DFT results

| crystal | system | functional | remark | distance of the 4 nearest-neighbour Al atoms from the vacant lattice site [Å] |
|---|---|---|---|---|
| B3 AlP | P vacancy, in the q = +3 charge state | hybrid DFT (HSE06) | a lower structure may have been missed; this charge state may not be the stable one | 2.94 |